{"compound": "I-doped SnO₂ (P42/mnm, 1.04% of O sites substituted, 5.7×10²⁰ cm⁻³)", "system": "neutral dopants in periodic images, cell of undoped host at r2SCAN, C_s, no SOC", "method": "LAK on r²SCAN geometries", "remark": "the same calculation in HSE06 missed its lab check; another form is close in energy, and other methods may prefer it", "optical effective mass along the c axis (undoped host, rigid bands, same electron concentration) [m_e]": 0.309, "m_opt,⊥c (undoped host, RBA, matched electron concentration) [m_e]": 0.376}
{"compound": "rutile SnO2", "space_group": "P42/mnm", "system": "Al on Sn's site next to In on Sn's site, charge -1, spin 1/2, about Cs symmetry, nucleus: O with 1 Al at 1.95 Å and 2 Sn at 2.05 to 2.06 Å, 2.68 Å from the atom with the most spin, mean of 2 alike", "method": "PBEsol on HSE06 geometries", "isotropic hyperfine parameter a for ¹⁷O [MHz]": -3.31, "A_dip(¹⁷O) (A∥ = A_iso + 2A_dip) [MHz]": -10.4, "¹⁷O nuclear quadrupole coupling e²Qq/h [MHz]": 4.77, "net spin within the atom's Voronoi cell [electrons]": 0.066}
{"compound": "monoclinic HfO2", "space_group": "P21/c", "system": "Ta on Hf's site next to Y on Hf's site, charge -1, spin 1/2, about C1 symmetry, nucleus: Y with 7 O at 2.17 to 2.36 Å, part of the defect, 3.31 Å from the atom with the most spin", "method": "DD-PBE0 on HSE06 geometries", "remark": "hardly checked against measurements for such a metal; the isotropic part lacks core polarization", "⁸⁹Y isotropic hyperfine coupling constant [MHz]": -1.23, "anisotropic ⁸⁹Y hyperfine parameter b (A∥ = a + 2b) [MHz]": -0.15}
{"compound": "Al at the Σ7(321)[1̄11] symmetric tilt GB in fcc Ir", "system": "on Ir sites, solute coverage 3.62 atoms/nm²", "method": "PBEsol + SOC + Landauer transport", "remark": "the same calculation in r2SCAN missed its lab check on pure metals' clean boundaries; the solute changed the boundary's structure; may not be converged", "solute-induced increase in specific grain boundary resistance [fΩ m²]": 0.11, "Sharvin-corrected specific resistance [fΩ m²]": 0.853, "mean reflection coefficient for electrons [%]": 62.0, "G/A (Landauer) [×10¹⁵ S/m²]": 0.7266}
{"compound": "reaction CH3OH* → CH3* + OH* on Ru(10-15) precovered with 2.4 Me-amd per nm²", "system": "1.69 nm² cell, Me-amd: N,N'-dimethylacetamidinate", "method": "r²SCAN+rVV10//rev-vdW-DF2", "remark": "the same calculation in rev-vdW-DF2 missed its lab check on clean surfaces' barriers", "E_a from the adsorbed reactant [eV]": 1.39, "E_a,rev (from separately adsorbed products) [eV]": 2.37, "E_TS − E(gas-phase reactant) [eV]": 0.55}
{"compound": "gas-phase ion-pair formation e⁻ + P(NH2)(NHtBu)2 → P(NHtBu)2⁺ + NH2⁻ + e⁻", "method": "r²SCAN-D4//ωB97X-D3(BJ)", "remark": "not checked against measurements", "thermodynamic threshold energy at 0 K [eV]": 7.84}
{"compound": "single cobalt adatom on the (111) surface of rhodium with quarter-monolayer carbon coverage", "method": "RPBE", "remark": "the same calculation in r2SCAN+rVV10 missed its lab check on metal adatoms; the added element's arrangement is assumed", "energy of adsorption from the free atom (negative for stable adsorption) [eV]": -5.297}
{"compound": "amorphous In-Zn oxide (In:Zn = 1:2)", "system": "O atom (bonded to 2 In and 2 Zn; 2.78 Å from the defect) at an O vacancy with two H 4.3 Å away (charge 0; as two H on metals; the missing O was bonded to 4 In; the metals nearest to the vacant site are In at 2.2 Å, In at 2.7 Å, In at 2.7 Å, In at 2.9 Å and Zn at 3.0 Å)", "method": "r²SCAN", "remark": "such values missed their lab check; a learned potential made the glass; includes a lasting rearrangement of the glass", "¹⁷O C_Q [MHz]": 1.70, "asymmetry η_Q of the quadrupole coupling tensor": 0.36}